We ran transition-state theory on rev-vdW-DF2//r2SCAN+rVV10 (no better than guessing on published processes) on the initial uptake of tricarbonyl(trimethylenemethane)ruthenium after the inhibitor butanal (100 Pa; a layer with a one-molecule gap in each cell wherever it stays) on clean C54-type TiSi2(001) in comparison with amorphous SiO2 at a surface OH concentration of 4.1 per nm² (precursor partial pressure 10 Pa) (remark: this method missed its lab check on sticking probabilities; first steps on ideal surfaces, not a film's selectivity; one patch of a glass that a learned potential made; the limits are for a further step that takes 1 s or no time; the reference surface relaxed to a lower form; the slab has a lower form; this approach missed its lab check on selectivity; uptake on TiSi2(001) may be too low) and found that its lower limit of the base-10 logarithm of the rate of uptake on TiSi2(001) relative to that on SiO2 at 250 °C is -9.9 and its upper limit of log10 of the uptake rate on TiSi2(001) over that on SiO2 at 250 °C is -7.5.